First-principles data

- Co$_{5}$Cu$_{2}$ [R$\bar{3}$m, No. 166], Ag substitutional on Cu (AgCu), 25% Ag: DFT-PBEsol density of states within about 0.4 eV of the Fermi energy 0.928 states/eV per atom, spin polarization around the Fermi energy -60.00 %, net spin magnetisation per cell 15.82 Bohr magnetons, maximum spin magnetic moment on a single atom 1.678 Bohr magnetons